Computed values

InGaZnO4 (amorphous, quench rate = 3 K/ps), O vacancy (charge +1; the missing O was bonded to 2 In and 1 Ga; nearest metals In at 2.0 Å, Ga at 2.0 Å, In at 2.1 Å, Ga at 3.3 Å and Zn at 3.5 Å) / DFT (r2SCAN) (remark: not checked against measurements; a learned potential made the glass; it may ionize in a larger cell; this form is never the stable one in HSE06) / RMS field spread σ_B of the whole In, Ga and H EPR hyperfine pattern about its center of gravity 361.2 mT / standard deviation of the complete electron paramagnetic resonance line shape from hyperfine coupling to all indium, gallium and hydrogen nuclei but the single largest contributor 89.7 mT / spin participation ratio (as a fraction of a cell of about 170 atoms) 0.057
a-InZnO (In:Zn = 1:2), O vacancy holding one H (charge 0; as H on metal; the missing O was bonded to 1 In and 3 Zn; nearest metals Zn at 2.0 Å, Zn at 2.2 Å, Zn at 2.3 Å, In at 2.4 Å and Zn at 2.7 Å) / DFT (r2SCAN) (remark: not checked against measurements; a learned potential made the glass; it may ionize in a larger cell; this form is never the stable one in HSE06) / RMS field spread σ_B of the whole In, Ga and H EPR hyperfine pattern about its center of gravity 6.8 mT / standard deviation of the complete electron paramagnetic resonance line shape from hyperfine coupling to all indium, gallium and hydrogen nuclei but the single largest contributor 5.9 mT / spin participation ratio (as a fraction of a cell of about 160 atoms) 0.053
a-InZnO (In:Zn = 1:1), O vacancy (charge +1; the missing O was bonded to 1 In and 2 Zn; nearest metals Zn at 1.7 Å, Zn at 1.9 Å, In at 2.4 Å, In at 3.4 Å and Zn at 3.6 Å) / LAK on r2SCAN geometries (remark: not checked against measurements; a learned potential made the glass; it may ionize in a larger cell; this form is never the stable one in HSE06) / RMS field spread σ_B of the whole In, Ga and H EPR hyperfine pattern about its center of gravity 14.0 mT / standard deviation of the complete electron paramagnetic resonance line shape from hyperfine coupling to all indium, gallium and hydrogen nuclei but the single largest contributor 10.8 mT / spin participation ratio (as a fraction of a cell of about 160 atoms) 0.053
amorphous In-Ga-Zn oxide (In:Ga:Zn = 1:2:1), O vacancy (charge +1; the missing O was bonded to 2 Ga and 1 Zn; nearest metals Zn at 1.8 Å, Ga at 1.9 Å, Ga at 2.3 Å, Ga at 2.9 Å and Ga at 3.6 Å) / LAK on r2SCAN geometries (remark: not checked against measurements; a learned potential made the glass; this form is never the stable one in HSE06) / RMS field spread σ_B of the whole In, Ga and H EPR hyperfine pattern about its center of gravity 79.9 mT / standard deviation of the complete electron paramagnetic resonance line shape from hyperfine coupling to all indium, gallium and hydrogen nuclei but the single largest contributor 14.3 mT / spin participation ratio (as a fraction of a cell of about 170 atoms) 0.039
amorphous InGaZnO_x (In/Ga/Zn molar ratio 1/3/2), O vacancy (charge +1; the missing O was bonded to 3 Ga; nearest metals Ga at 1.7 Å, Ga at 1.8 Å, Ga at 1.9 Å, Zn at 3.5 Å and Zn at 3.5 Å) / HSE06 on r2SCAN geometries (remark: not checked against measurements; a learned potential made the glass; this form is never the stable one in HSE06) / RMS field spread σ_B of the whole In, Ga and H EPR hyperfine pattern about its center of gravity 48.1 mT / standard deviation of the complete electron paramagnetic resonance line shape from hyperfine coupling to all indium, gallium and hydrogen nuclei but the single largest contributor 24.4 mT / spin participation ratio (as a fraction of a cell of about 170 atoms) 0.045
amorphous InGaZnO_x (In/Ga/Zn molar ratio 2/3/1), O vacancy holding one H (charge 0; with one electron trapped on metals) / DFT (r2SCAN) (remark: not checked against measurements; a learned potential made the glass; such forms are almost never the stable ones; some sites may ionize in a larger cell) / average overall EPR linewidth (standard deviation) from In, Ga and H hyperfine interactions for 8 sites 239.6 mT / σ of the entire EPR pattern (In, Ga and H hfs), min of 8 sites 66.3 mT / highest root-mean-square width of the overall ESR hyperfine envelope from In, Ga and H nuclei among 8 sites 589.2 mT / 1σ dispersion across 8 sites of the root-mean-square width of the complete electron paramagnetic resonance spectrum from In, Ga and H hyperfine couplings 180.7 mT